Computed values

Crystal	Space group	System	Method	Result
columbium	-	-	PBEsol	density of states within about 0.2 eV of the Fermi level 1.475 states/eV per atom; mean Fermi velocity 5.752 10⁵ m/s; energy relative to the P6/mmm structure -211.1 meV/atom
Ba4InNbO8	No. 12	under 6 GPa pressure	r2SCAN	longest distance from In to its first shell of neighbours 2.187 Å; change in volume -4.713 %